Simulation summary

Ag2CuSe4Sn (space group I-42m) / r2SCAN+D3(BJ) / cell volume per atom 24.9 Å³/atom
Ag2Pd4Al (space group P1) / GGA-PBEsol / DOS within ~0.4 eV of E_F 0.441 states/eV per atom / excess enthalpy over a mechanical mixture of R-3 Ag6Al and R-3 Pd6Al -42.24 meV atom⁻¹
Ti5NbRu6 (space group Immm) / HSE / calculated electronic band gap 0.00 eV
Zr2NbBi (space group P4/mmm), (110) surface, 15.5 Å film / AM05 (remark: doubtful: it includes the strain energy of another functional's geometry) / surface energy σ 1.38 J/m^2
AgSr4 (space group Fmmm) / r2SCAN+rVV10 / calculated electronic band gap 0.00 eV
AgAuIn2Pd (space group P3m1) / GGA-PBEsol / cell volume per atom 19.5 Å³/atom
AuLaS2 (space group Pbcm), neutral Cu_i, 32 atoms per supercell, pure elements as reference / vdW-DF-cx (remark: doubtful: it includes the strain energy of another functional's geometry) / defect formation enthalpy ΔH_f 1.34 eV
CTa (space group I4/mmm), neutral N_i, C-rich chemical potentials, 32 atoms per supercell, biaxial ε_∥ = -1.6% in (001) / PET-MAD-S 1.6 (machine-learned potential) / defect formation enthalpy ΔH_f 4.31 eV
Nb10C7 (space group C2/m) / HSE / DOS within ~0.4 eV of E_F 0.320 states/eV per atom
O2Sn (space group P-3m1), sheet, 3 ML / rev-vdW-DF2 / conduction band minimum below the vacuum level 6.42 eV [observed: O2Sn (P42/mnm): electron affinity 4.8 eV]
CaY2Ru (space group P4/mmm), (110) surface, 12.0 Å film / DFT-LDA (remark: doubtful: it includes the strain energy of another functional's geometry) / surface energy σ 1.04 J/m^2
Y6Al2N (space group Fm-3m) / r²SCAN / unit-cell parameter a 9.604 Å
HfNbTa (space group P3m1), (11-20) face, slab thickness = 9.4 Å / GGA-PBEsol / DOS within ~0.2 eV of E_F 1.357 states/eV per atom
Al3GaPAs2Sb (space group P1) / GGA-PBEsol / electron band mass 0.17 m_0
Al4GaIr (space group I4_1/amd) / vdW-DF-cx (remark: doubtful: it includes the strain energy of another functional's geometry) / ΔH_f -0.38 eV per atom
Cd3Mg3Se8Zn2 (space group P-4), Sb_Cd (site 2 of 2), 1/6 substitution / HSE (remark: doubtful: it includes the strain energy of another functional's geometry) / substitutional energy 3.31 eV
Fe3GeSn (space group R-3m) / r²SCAN (remark: doubtful) / ΔH_f 0.01 eV per atom
In5S8 (space group I-4m2), Ge_In (4-fold site), 1/10 substitution / GGA-PBEsol / unit-cell parameter a 7.489 Å / length of lattice vector c 10.59 Å / avg. dopant–NN distance (4 neighbors) 2.283 Å / change in cell volume per atom -2.107 %
CGe2Si2 (space group Cm), (010) face, slab thickness = 7.2 Å / MACE-MPA-0 (machine-learned potential) / surface energy σ 0.96 J/m^2
Ag3Yb5 (space group Fmmm) / HSEsol / DOS within ~0.4 eV of E_F 0.519 states/eV per atom
LaSO (space group Cmce), (110) surface, 8.0 Å film / HSE06@PBE / calculated minimum direct energy gap 3.160 eV
As6Ga7P (space group Cm), neutral Vac_Ga (site 6 of 7), periodic cell with 42 atoms / DD-PBE0 (remark: doubtful) / total spin magnetic moment of the cell 3 Bohr magnetons
IrSiTi (space group Pnma) / DFT-LDA (remark: doubtful: the average over energy may be far from the value at the Fermi level itself, and can even change the other way) / DOS within ~0.4 eV of E_F 0.652 states/eV per atom
MoTa6 (space group I4/mmm), (001) face, slab thickness = 11.5 Å / HSE / DOS within ~0.2 eV of E_F 0.715 states/eV per atom